transition-state theory on optB88-vdW//r²SCAN+rVV10 run on amorphous HfO2 film surface with an areal OH density of 6.7/nm², reaction O-H* + HfCl4 → O-HfCl3* + HCl at a full inhibitor layer of butyltrihydroxysilane (bound by Si(nBu)(OH)3 + OH* → SiC4H11O3* + H2O; 4.2 per nm²), 1.19 nm² cell, gas at 10 Pa (remark: not checked against measurements; an unconfirmed saddle; one patch of a glass that a learned potential made; other bonds change too; the reference layer relaxed to a lower form; with estimated vibrations) finished: log10 of the net turnover frequency in s⁻¹ at 150 °C, neglecting competing reactions = -8.1, log10 of the net turnover frequency in s⁻¹ at 250 °C, neglecting competing reactions = -6.8, log10 of the net turnover frequency in s⁻¹ at 350 °C, neglecting competing reactions = -5.9
optB88-vdW//r²SCAN+rVV10 run on clean Ru(0001) surface, reaction MoOCl4 → MoCl4* + O*, 1.01 nm² cell (remark: r2SCAN+rVV10 missed its lab check on barriers; a higher saddle may lie on the way; a lower path may exist) finished: ETS − E(separated reactants) = -3.81 eV, maximum barrier from a local minimum on the reaction path = 0.16 eV
transition-state theory on rev-vdW-DF2//r²SCAN+rVV10 run on clean TiN (100) facet, reaction C5HF6O2* + H2 → Hhfac + H* at a full inhibitor layer of hexafluoroacetylacetone (enol) (bound by Hhfac → C5HO2F6* + ½ H2; 2.8 per nm²), 1.78 nm² cell, gas at 10 Pa (remark: r2SCAN+rVV10 missed its lab check on layers' densities and losses; a higher saddle may lie on the way; an unconfirmed saddle; an upper limit; its electronic state is in doubt) finished: Arrhenius activation energy referenced to the adsorbed state at 250 °C = 1.61 eV, log10 k_fwd (k_fwd in s⁻¹, adsorbed reactant) at 250 °C = -3.5, log10 of the reaction probability per surface collision at 250 °C = -17.8
transition-state theory on HSE06-D3(BJ)//r²SCAN+rVV10 run on methylated amorphous SiO2 (a model of SiOCH), with 2.8 Si-CH3 and 1.4 OH per nm², reaction [C7H17NO2Si]H* + Ru(EtCp)2 → [C7H17NO2Si]Ru(EtCp)* + EtCpH (Ru(EtCp)2 = bis(ethylcyclopentadienyl)ruthenium) at a full inhibitor layer of (3-aminopropyl)triethoxysilane (bound by APTES + H* → SiC7H18NO2* + C2H6O; 0.7 per nm²), 1.45 nm² cell, gas at 10 Pa (remark: not checked against measurements; one patch of a glass that a learned potential made; the separated products may be too high; the slab may have a lower form; with estimated vibrations) finished: Arrhenius-form activation energy for release of the gaseous product from the surface at 250 °C = 0.74 eV, log10 of the desorption rate constant of the gaseous product in s⁻¹ at 250 °C = 12.1
r²SCAN+rVV10 run on OH-covered wurtzite CoO(0001) (5.7 bridging OH/nm²) as a model for the native oxide on Co, reaction RuCpEt(CO)2 → Ru(C5H5)Et(CO)* + CO (RuCpEt(CO)2 = dicarbonyl(cyclopentadienyl)(ethyl)ruthenium), 1.40 nm² cell (remark: other bonds change too) finished: length of the new Ru-O bond in the product = 2.08 Å
RPBE//r²SCAN+rVV10 run on bare Cu(110), reaction Ru(EtCp)2 → Ru(EtCp)* + EtCp* (Ru(EtCp)2 = bis(ethylcyclopentadienyl)ruthenium), 1.08 nm² cell (remark: r2SCAN+rVV10 missed its lab check on barriers; the saddle covers only part of the step) finished: ETS − E(separated reactants) = 2.39 eV
optB88-vdW//r²SCAN+rVV10 run on hydroxylated wurtzite ZnO(0001), with 5.6 bridging OH per nm², reaction Hf(NMe2)4 → Hf(NMe2)3* + NMe2* (Hf(NMe2)4 = tetrakis(dimethylamido)hafnium) at a full inhibitor layer of aniline (bound by aniline + OH* → C6H6N* + H2O; 4.9 per nm²), less one molecule per cell,, 1.44 nm² cell (remark: not checked against measurements; from a constrained structure, not a true saddle; the polar slab has an unscreened field) finished: ETS − E(separated reactants) = 3.17 eV, ETS − EIS, with the adsorbed state as initial state (IS) = 4.09 eV, transition-state energy difference between the inhibited and uninhibited surfaces (inhibited − uninhibited, each at its best site) = 6.06 eV
HSE06-D3(BJ)//r²SCAN+rVV10 run on dimerized Si(100)-(2×1) slab bearing one NH2 per dimer along one side of the row and one H per dimer along the other, reaction Si-H* + MoCl5 → Si-Cl* + MoHCl4 at a full inhibitor layer of butanethiol (bound by BuSH + NH2* → C4H9S* + NH3; 3.4 per nm²), 1.18 nm² cell (remark: not checked against measurements) finished: reaction energy with the products still adsorbed, referenced to the separated reactants = -0.91 eV, net reaction energy with reactants and products at infinite separation = 0.24 eV
r²SCAN+rVV10 run on clean TiC (100) facet, tricarbonyl(2,3-dimethylbutadiene)ruthenium adsorbed, 1.21 nm² cell finished: adsorption-induced dipole moment per cell, positive if its positive end points away from the surface = 0.28 e Å, ΔWF upon adsorption = -0.42 eV, adsorption-energy ZPE correction = 0.07 eV, harmonic-limit adsorption entropy at 250 °C, 1 bar = -257 J/(mol K)
transition-state theory on optB88-vdW//r²SCAN+rVV10 run on clean W(110) surface, reaction C2H5S* → C2H4 + SH* at a full inhibitor layer of diethyl disulfide (bound by Et2S2 → 2 C2H5S*; 2.7 per nm²), 1.48 nm² cell (remark: r2SCAN+rVV10 missed its lab check on layers' densities and losses; with estimated vibrations) finished: log10 of the forward reaction rate constant in s⁻¹, T = 250 °C = -1.1
transition-state theory on HSE06-D3(BJ)//r²SCAN+rVV10 run on hydroxylated rutile SnO2(110) surface, terminal OH density 4.7 nm⁻² and bridging OH density 4.7 nm⁻², reaction O-[C3H9Si]* + MoCl5 → O-MoCl4* + [C3H9Si]Cl at a full inhibitor layer of (dimethylamino)trimethylsilane (bound by SiMe3(NMe2) + H* → SiC3H9* + C2H7N; 2.3 per nm²), less one molecule per cell,, 1.29 nm² cell, gas at 10 Pa (remark: not checked against measurements; a higher saddle may lie on the way; an unconfirmed saddle; sensitive to the slab's thickness; with estimated vibrations) finished: log10 k_fwd (k_fwd in s⁻¹, adsorbed reactant) at 400 °C = -16.3
r²SCAN+rVV10 run on Ge(100)-(2×1), with one H on each dimer atom, reaction Mo(CO)6 → Mo(CO)5* + CO, 1.28 nm² cell (remark: not checked against measurements) finished: reaction energy with the products still adsorbed, referenced to the separated reactants = 0.47 eV, net reaction energy with reactants and products at infinite separation = 0.52 eV, reaction energy for desorption of the gaseous product = 0.05 eV
transition-state theory on r²SCAN+rVV10 run on amorphous Al2O3 with 7.2 OH per nm², reaction C8H17S* + H2 → OctSH + H* at a full inhibitor layer of 1-octanethiol (bound by OctSH + OH* → C8H17S* + H2O; 4.5 per nm²), 1.11 nm² cell, gas at 10 Pa (remark: this method missed its lab check on layers' densities and losses; one patch of a glass that a learned potential made; the slab has a lower form) finished: log10 of the desorption rate constant of the gaseous product in s⁻¹ at 250 °C = 10.6, log10 of the reaction probability per surface collision at 250 °C = -16.3
r²SCAN+rVV10 run on amorphous WO3 with 4.1 OH per nm² (a model of tungsten's native oxide), carrying the product of MoO2(acac)2 → MoO2(acac)* + acac*, H2 adsorbed, 1.46 nm² cell (remark: one patch of a glass that a learned potential made; the precursor's own reaction is doubtful) finished: d_min(H_molecule–O_surface) = 2.63 Å, Bader net charge of the adsorbate = 0.00 e
r²SCAN+rVV10 run on bare Ir(111), reaction MoF6 → MoF5* + F*, 1.02 nm² cell (remark: the saddle may be that of another motion) finished: dTS(Mo–F) of the bond cleaved in the reaction = 3.24 Å, TS imaginary frequency (lower bound) = 46 1/cm, zero-point energy correction to the transition-state energy relative to the separated reactants = -0.01 eV
transition-state theory on r²SCAN+rVV10 run on clean Pt(111) surface, methoxo(methyl)bis(methylcyclopentadienyl)hafnium adsorbed, 1.07 nm² cell (remark: its electronic state is in doubt) finished: Arrhenius activation energy for molecular desorption (250 °C) = 2.04 eV, lg(A/s⁻¹) for desorption of the undissociated molecule, T = 250 °C = 19.1, 150 °C rate constant for desorption as the intact molecule, as log10(k/s⁻¹) = -5.1, 250 °C rate constant for desorption as the intact molecule, as log10(k/s⁻¹) = -0.5, 350 °C rate constant for desorption as the intact molecule, as log10(k/s⁻¹) = 2.6, 450 °C rate constant for desorption as the intact molecule, as log10(k/s⁻¹) = 4.9
r²SCAN+rVV10 run on clean Mo(110) surface, reaction [C12H28NSi]* + MoO2Cl2 → Cl* + [C12H28NSi]MoO2Cl* at a full inhibitor layer of (dimethylamino)dimethyl(octyl)silane (bound by SiMe2(nOct)(NMe2) → SiC12H28N* + ½ H2; 2.6 per nm²), 1.54 nm² cell (remark: not checked against measurements; the top may be a constrained point on the way into the layer) finished: ETS − E(separated reactants) = 0.19 eV
transition-state theory on rev-vdW-DF2//r²SCAN+rVV10 run on NH2/NH-terminated amorphous Si3N4 (4.3 NH2/nm², 4.3 NH/nm²), reaction N-H* + Hf(NMe2)4 → N-Hf(NMe2)3* + HNMe2 (Hf(NMe2)4 = tetrakis(dimethylamido)hafnium) at a full inhibitor layer of phenol (bound by phenol → C6H5O* + H*; 1.7 per nm²), less one molecule per cell,, 1.16 nm² cell, gas at 10 Pa (remark: not checked against measurements; its edge-sharing tetrahedra may be unusually reactive; one patch of a glass that a learned potential made; the slab has a lower form; with estimated vibrations) finished: Arrhenius activation energy referenced to the adsorbed state at 250 °C = 0.42 eV, log10 k_fwd (k_fwd in s⁻¹, adsorbed reactant) at 250 °C = 9.0, log kb (base 10, backward reaction, s⁻¹) at 250 °C = 9.7, log10 of the reaction probability per surface collision at 250 °C = -5.0
r²SCAN+rVV10 run on clean Co(0001) surface, reaction [C2H5O]* + MoCl5 → Cl* + [C2H5O]MoCl4* at a full inhibitor layer of ethanol (bound by EtOH → C2H5O* + ½ H2; 5.4 per nm²), 1.47 nm² cell finished: dTS(Mo–O), reacting atoms = 2.93 Å, dTS(Mo–Cl), reacting atoms = 4.09 Å, dTS(Cl–Co), reacting atoms = 2.30 Å
r²SCAN+rVV10 run on 4H-SiC(0001) with 1 ML of OH (one atop each surface Si), reaction Ru(PhEt)(Et-chd) → Ru(PhEt)* + Et-chd (with further changes of bonds; Ru(PhEt)(Et-chd) = (1-ethyl-1,4-cyclohexadiene)(ethylbenzene)ruthenium), 0.98 nm² cell (remark: not checked against measurements; on the hexagonally stacked one of this polytype's two terraces; other bonds change too) finished: net reaction energy with reactants and products at infinite separation = 1.78 eV
HSE06-D3(BJ)//r²SCAN+rVV10 run on Cu2O(100) with 5.6 bridging OH per nm² (a model of copper's native oxide), carrying the product of O-H* + WF6 → O-WF5* + HF, H2 adsorbed, 1.43 nm² cell (remark: not checked against measurements) finished: adsorption energy for molecular (undissociated) adsorption, negative if favourable = -0.11 eV
transition-state theory on r²SCAN+rVV10 run on Si0.5Ge0.5(100)-(2×1), with one H on each dimer atom, reaction Si-H* + Hf(NEtMe)4 → Si-NEtMe* + HfH(NEtMe)3 (Hf(NEtMe)4 = tetrakis(ethylmethylamido)hafnium), 1.22 nm² cell, gas at 10 Pa (remark: this method missed its lab check on sticking probabilities; a lower path may exist; crowded by its periodic images; one random arrangement of the alloy; with estimated vibrations) finished: log10 of the forward prefactor in s⁻¹ at 250 °C, with the adsorbed state as the initial state = 13.0, log10 k_fwd (k_fwd in s⁻¹, adsorbed reactant) at 250 °C = 3.8
optB88-vdW//r²SCAN+rVV10 run on amorphous Ta2O5 film surface with an areal OH density of 4.7/nm², tetrakis(dimethylamido)hafnium adsorbed on a full inhibitor layer of bis(dimethylamino)dimethylsilane (bound by SiMe2(NMe2)2 + H* → SiC4H12N* + C2H7N; 3.1 per nm²), 1.27 nm² cell (remark: not checked against measurements; one patch of a glass that a learned potential made; the slab has a lower form) finished: adsorption energy for molecular (undissociated) adsorption, negative if favourable = -0.96 eV
transition-state theory on rev-vdW-DF2//r²SCAN+rVV10 run on product state of O-H* + Mo(PhEt)2 → O-Mo(PhEt)(PhEt·H)* on a-TiO2 at 4.1 OH nm⁻², H2 adsorbed, 1.46 nm² cell (remark: not checked against measurements; one patch of a glass that a learned potential made; the precursor's own reaction is doubtful) finished: 150 °C rate constant for desorption as the intact molecule, as log10(k/s⁻¹) = 12.2, 250 °C rate constant for desorption as the intact molecule, as log10(k/s⁻¹) = 12.2, 350 °C rate constant for desorption as the intact molecule, as log10(k/s⁻¹) = 12.2, 450 °C rate constant for desorption as the intact molecule, as log10(k/s⁻¹) = 12.2
r²SCAN+rVV10 run on clean C54-TiSi2(001), reaction Ru(C6H6)(chd) → C12H13Ru* + H* (by C-H scission; Ru(C6H6)(chd) = (benzene)(1,3-cyclohexadiene)ruthenium), 1.57 nm² cell (remark: this method missed its lab check on barriers; a higher saddle may lie on the way; the adsorbed molecule has a nearly broken bond; the slab has a lower form) finished: ETS − EIS, with the adsorbed state as initial state (IS) = 0.64 eV
transition-state theory on rev-vdW-DF2//r²SCAN+rVV10 run on amorphous MoO3 with 4.1 OH per nm² (a model of molybdenum's native oxide), reaction Hf(MeCp)2Me2 → Hf(MeCp)2Me* + Me* (Hf(MeCp)2Me2 = dimethylbis(methylcyclopentadienyl)hafnium), 1.46 nm² cell, gas at 10 Pa (remark: this method missed its lab check on sticking probabilities; an upper limit; from a constrained structure, not a true saddle; one patch of a glass that a learned potential made; with estimated vibrations) finished: log10 k_fwd (k_fwd in s⁻¹, adsorbed reactant) at 250 °C = 3.7
transition-state theory on optB88-vdW//r²SCAN+rVV10 (no better than guessing on published processes) run on bare Cu(100) vs. a-SiO2 (4.1 OH/nm²), initial uptake of (cyclopentadienyl)tris(dimethylamido)hafnium with no inhibitor, precursor at 10 Pa (remark: r2SCAN+rVV10 missed its lab check on sticking probabilities; first steps on ideal surfaces, not a film's selectivity; one patch of a glass that a learned potential made; the slab has a lower form; this approach missed its lab check on selectivity; uptake on Cu(100) may be too high) finished: orders of magnitude by which uptake on Cu(100) is faster than on SiO2 at 250 °C = -4.3
r²SCAN+rVV10 run on clean NiAl (110) facet, reaction MoO2Cl2 → MoOCl2* + O* at a full inhibitor layer of butanethiol (bound by BuSH → C4H9S* + ½ H2; 6.5 per nm²), less one molecule per cell,, 0.92 nm² cell (remark: not checked against measurements; from a constrained structure, not a true saddle; the inhibitors move aside, over an unknown barrier; the reference layer relaxed to a lower form; the top may be a constrained point on the way into the layer) finished: ETS − E(separated reactants) = -0.04 eV, transition-state energy difference between the inhibited and uninhibited surfaces (inhibited − uninhibited, each at its best site) = 2.04 eV